Calculations on monoclinic platinum palladium silicide Pt3PdSi4 (space group Pm) ((010) plane strained biaxially by +0.75%) with DFT (LDA) yield an a of 5.581 angstrom, a lattice parameter b of 3.537 angstrom, a unit-cell edge length c of 5.971 angstrom, a calculated density of 11.33 g/cc, a mean NN distance of 2.419 angstrom and a shortest Pt–neighbor distance in the first coordination shell of 2.410 angstrom. Calculations on hexagonal tungsten rhenium telluride WReTe4 (space group P-6m2) with r²SCAN+rVV10 yield an a of 3.619 angstrom, a unit-cell edge length c of 13.85 angstrom, a calculated density of 9.303 g/cc, a mean NN distance of 2.708 angstrom, a shortest Te–neighbor distance in the first coordination shell of 2.677 angstrom and a largest Te–ligand distance in the first coordination shell of 2.739 angstrom.